formula	symmetry	case	method	theoretical smallest direct gap [eV]
ScAlO3	Cm	-	DFT (PBE)	4.404
GeSi5	P3m1	+0.75% biaxial strain in the (0001) plane	GW (G0W0@PBE)	1.819
PbAl2S4	Cccm	-	DFT (PBEsol)	2.592
Rb2KInF6	Fm-3m	-	PBE0@PBE	8.578